Simulation summary

## BiAsO4 (I41/amd)
r²SCAN results
enthalpy of formation: -1.41 eV/atom
observed: BiAsO4 (phase not stated): formation enthalpy = -795.21 kJ/mol (298.15 K)

## SrBiAuTe3 (P21/m)
r2SCAN+rVV10 results
band gap pressure coefficient: 65.0 meV/GPa
calculated band gap volume deformation potential: -2.35 eV
B: 36.2 GPa

## CaZnSn2 (P4/mmm)
r²SCAN results
d_NN(Ca–Sn): 3.21 angstrom
d_NN(Zn–Sn): 3.21 angstrom

## Sr3BiO3Cl3 (Pnma)
r2SCAN shifted to the HSE06 gap results
long-wavelength index of refraction: 1.82
high-frequency relative permittivity: 3.33
RI at 589 nm: 1.86
optical anisotropy Δn in the long-wavelength limit: 0.020
optical anisotropy Δn (589 nm): 0.023
ν_d: 34

## C6H14Cl2N2O2Zn (P-1)
r2SCAN+rVV10 results
effective mass of electrons: 9.60 m0

## TaNbSe4 (C2/m)
r2SCAN+rVV10 results
electric field gradient (EFG) V_zz at tantalum nuclei: -18.2 ×10²¹ V/m²
EFG asymmetry parameter η at the Ta site: 0.02
size of the Ta NMR quadrupolar coupling C_Q: 1396 MHz
highest zero-field quadrupole resonance frequency of the Ta nuclei: 299 MHz
electric field gradient (EFG) V_zz at niobium nuclei: -7.54 ×10²¹ V/m²
EFG asymmetry parameter η at the Nb site: 0.00

## PbPuTiO6 (P-31c)
HSE results
calculated minimum direct band gap: 2.18 eV

## V4W3Ru (Pmmm)
r²SCAN results
calculated band gap: 0.00 eV

## K2ZrBr2Cl4 (C2/m)
r2SCAN+rVV10 results
size of the Zr NMR quadrupolar coupling C_Q: 15.8 MHz
highest zero-field quadrupole resonance frequency of the Zr nuclei: 4.70 MHz
electric field gradient (EFG) V_zz at bromine nuclei: 10.6 ×10²¹ V/m²
EFG asymmetry parameter η at the Br site: 0.14
size of the Br NMR quadrupolar coupling C_Q: 79.3 MHz
highest zero-field quadrupole resonance frequency of the Br nuclei: 39.8 MHz

## Ba2AuP (R-3m)
r2SCAN+rVV10 results
effective mass of electrons: 0.35 m0

## RbLi2PSe4 (I-42m)
r2SCAN+rVV10 results
effective mass of electrons: 0.57 m0

## ScZrCu10 (Pmmm)
r²SCAN results
interband part of Im ε(ω) at a photon energy of 0.5 eV: 89
interband part of Im ε(ω) at a photon energy of 0.75 eV: 78
interband part of Im ε(ω) at a photon energy of 1 eV: 44
interband part of Im ε(ω) at a photon energy of 1.25 eV: 26
interband part of Im ε(ω) at a photon energy of 1.5 eV: 18
interband part of Im ε(ω) at a photon energy of 2 eV: 15

## Sc2ZnN (Cmcm)
r²SCAN results
enthalpy of formation: -1.24 eV/atom

## Ti4AgAu (P4/mmm)
r²SCAN results
stiffness coefficient c11: 217 GPa
stiffness coefficient c12: 56.3 GPa
stiffness coefficient c13: 122 GPa
stiffness coefficient c33: 163 GPa
stiffness coefficient c44: 91.4 GPa
stiffness coefficient c66: 39.5 GPa

## KNaWO2F4 (P4/nmm)
r²SCAN results
energy above hull (E_hull): 148 meV atom⁻¹
cohesion energy: 4.83 eV/atom
ρ_calc: 3.98 g/cm³
formation energy E_f calculated with spin–orbit coupling (SOC): -2.699 eV/atom

## TaNb2B6 (P6/mmm)
r²SCAN results
N(E_F): 0.32 per eV per atom